Simulation summary

Compound	Symmetry	Case	Functional	Result
Na11Zr8Ti2S24	C2/m	double counting: fixed, kelvin: 600	PBEsol+DMFT at 600 K with a fixed double counting, paramagnetic	PM-state E_gap (DMFT) 0.0 eV; ratio of the DMFT effective mass to the band mass 1.7; Sommerfeld coefficient γ per formula unit from DMFT 114.8 mJ/(mol K²); largest long-lived local moment along one axis in paramagnetic DMFT 1.0 Bohr magnetons; largest equal-time local moment ⟨m_z²⟩^(1/2) from dynamical mean-field theory (DMFT) 1.61 Bohr magnetons
Ti3Mo3Si2	R32	-	DFT-PBE	mass per unit volume 6.76 g/cc; decomposition energy ΔEd (compound minus competing phases) 45 meV atom⁻¹; atomization energy per atom 5.96 eV/atom; N(EF) 1.10 per eV per atom
BaLa2MnTe5	I4/mcm	-	DFT-PBE	atomic volume 33.6 A^3/atom
Li2CoSi2N5	Cmc2_1	-	DFT-r2SCAN	mass per unit volume 3.33 g/cc; atomization energy per atom 4.80 eV/atom